* ordered Mg$_{7}$Ga$_{0.5}$Al$_{0.5}$ (P$\bar{6}$m2): r2SCAN net magnetic moment 0.0 μB/atom
* Zn$_{8}$MnTa$_{15}$N$_{32}$ (P1): r2SCAN (remark: the magnetic order is undecided) net magnetic moment 0.0 μB/atom
* NaTa2C3 (P-3m1): r2SCAN net magnetic moment 0.0 μB/atom
* Y$_{6}$Bi$_{17}$PdO$_{36}$ (P1): r2SCAN (remark: the magnetic order is undecided) net magnetic moment 0.0 μB/atom
* Zr$_{8}$Si$_{7}$O$_{28}$(AsO$_{4}$) (I$\bar{4}$): PBE0 (remark: the magnetic order is undecided) net magnetic moment 0.0 μB/atom
* PmI$_{3}$ (P6$_{3}$/mmc): r²SCAN+rVV10 (remark: 4f moments left out) net magnetic moment 0.0 μB/atom
* PbHg7Cd24Se32 (P-43m): r²SCAN+rVV10 net magnetic moment 0.0 μB/atom
* IrPdB (Fdd2): r2SCAN net magnetic moment 0.0 μB/atom